Computed values

r2SCAN on r2SCAN+rVV10 geometries gives a surface Mo atom (bonded to 10 Mo, and to O of the adsorbate; 0.1 Å above the adsorbate-free surface's top heavy atom) beside intact adsorbed BuOH on uncovered (110) face of molybdenum (coverage 0.89 per nm²) a Bader charge of Mo (ground state) of 0.19 e and a Bader charge of Mo (with the core hole, counting its charge) of -0.24 e.